First-principles data

tetragonal GeV₃O₉ [I4cm] | r2SCAN+U | calculated density: 3.13 g cm⁻³ | E_hull (compound itself excluded from the hull): 46 meV/atom
Sr2VO4 [I4/mmm] | r2SCANh | largest local moment: 0.76 μB | saturation magnetic polarisation Js: 0.00 T | magnetic energy difference ΔE = E_other − EFM (lowest-energy other order): -35 meV per magnetic atom
monoclinic barium orthotitanate (Ba₂TiO₄) [P2₁/c] | G0W0 from r2SCAN, with spin-orbit coupling where it matters, averaged at 300 K, over all directions | average electron effective mass (G0W0): 0.54 m0
As4S5 [P21] | r2SCAN+rVV10 | enthalpy of formation: -0.12 eV atom⁻¹
orthorhombic praseodymium gallate (PrGaO₃) [Pnma] | r²SCAN | bulk elastic modulus: 183 GPa
hexagonal AlV₂B₆ [P6/mmm] | r²SCAN | largest local moment: 0.89 μB | saturation magnetic polarisation Js: 0.00 T | magnitude of the spin polarization at the Fermi level: 0.00 % | magnetic energy difference ΔE = E_other − EFM (lowest-energy other order): -48 meV per magnetic atom
monoclinic Y₂O₄ [C2/m] | r2SCANh | calculated energy gap: 5.40 eV
cubic Hf₃ScN₄ [Pm3̄m] | r²SCAN | rigidity modulus: 185 GPa | tensile modulus: 451 GPa